Simulation summary

According to optB86b-vdW, trigonal Mg<sub>2</sub>In<sub>2</sub>S<sub>5</sub> [P-3m1, No. 164] has a magnetic moment of 0.0 μB per atom. At the r2SCAN+rVV10 level, trigonal PbSi<sub>2</sub>Se<sub>2</sub> [P-3m1, No. 164] shows a magnetic moment of 0.0 μB per atom. At the DFT-r2SCAN level, rhombohedral Fe<sub>3</sub>GaAl [R-3m, No. 166] shows a magnetic moment of 1.3 μB per atom. According to r2SCAN+rVV10, Hf4TaReTe4 [Cmmm] (remark: the magnetic order is undecided) has a magnetic moment of 0.0 μB per atom. At the DFT-PBEsol level, ε-dititanium nitride [P4<sub>2</sub>/mnm, No. 136] shows a magnetic moment of 0.0 μB per atom. According to DFT-r2SCAN, monoclinic Ba<sub>3</sub>Sr<sub>2</sub>Co<sub>2</sub>N<sub>4</sub> [P2<sub>1</sub>/c, No. 14] has a magnetic moment of 0.4 μB per atom. At the r2SCAN+rVV10 level, trigonal Bi<sub>13</sub>Sb<sub>2</sub> [P-3m1, No. 164] shows a magnetic moment of 0.0 μB per atom. At the DFT-r2SCAN level, NaLiSrMgF6 [P21] shows a magnetic moment of 0.0 μB per atom.